Computed values

crystal, case, functional, remark, thermochemical threshold Eth(0 K) [eV]
gas-phase dissociative electron attachment e⁻ + Te(OiPr)2 → Te(OiPr) + OiPr⁻, -, ωB97M-V//ωB97X-D3(BJ), not checked against measurements, 0.69
NH3⁺ + Cr(CO)4 + 2e⁻ fragmentation channel of gas-phase Cr(CO)4(NH3) under electron impact, -, PBE0-D3(BJ)//ωB97X-D3(BJ), not checked against measurements, 11.39
gas-phase ion-pair formation e⁻ + As(NH2)(OtBu)2 → As(NH2)(OtBu)⁺ + OtBu⁻ + e⁻, -, r²SCAN-D4//ωB97X-D3(BJ), not checked against measurements, 7.66
gas-phase dissociative electron attachment e⁻ + ScCp2Br → ScCpBr + Cp⁻, -, r²SCAN-D4//ωB97X-D3(BJ), not checked against measurements, 2.40
gas-phase dissociative electron attachment e⁻ + Sc(OH)(OEt)2 → Sc(OH)(OEt)⁻ + OEt, -, ωB97M-V//ωB97X-D3(BJ), not checked against measurements; a structure keeps a stray imaginary mode, 4.18
the gas-phase ion-pair formation e⁻ + Bi(NMe2)2 → Bi(NMe2)⁻ + NMe2⁺ (rearranged) + e⁻, -, ωB97M-V//ωB97X-D3(BJ), not checked against measurements, 6.07
gas-phase dissociative electron attachment e⁻ + NiH(dmamp) → NiH + dmamp⁻, dmamp: 1-dimethylamino-2-methyl-2-propoxo, r²SCAN-D4//ωB97X-D3(BJ), not checked against measurements, 2.05
the gas-phase dissociative electron attachment e⁻ + MnCp(CO)2(NH3) → MnCp(CO)(NH3)⁻ (as loosely held pieces) + CO, -, PBE0-D3(BJ)//ωB97X-D3(BJ), not checked against measurements; the double hybrid and the other functionals disagree, 1.11
dissociative electron attachment to gas-phase C2F5CH=CH2 forming CF3CF2CHCH⁻ + H, "parent molecule: 3,3,4,4,4-pentafluoro-1-butene", CCSD(T)//ωB97X-D3(BJ), not checked against measurements, 3.03
gas-phase dissociative ionization e⁻ + Sn(NHMe)(NEtMe) → Sn(NHMe) + NEtMe⁺ (rearranged) + 2 e⁻, -, CCSD(T)//ωB97X-D3(BJ), not checked against measurements, 7.95
gas-phase dissociative electron attachment e⁻ + Co(EtCp)F → CoF⁻ + EtCp, -, PBE0-D3(BJ)//ωB97X-D3(BJ), not checked against measurements, 2.02
gas-phase dissociative ionization e⁻ + GaF3(NCMe) → GaF2(NCMe)⁺ + F + 2 e⁻, NCMe: acetonitrile, CCSD(T)//ωB97X-D3(BJ), not checked against measurements, 12.49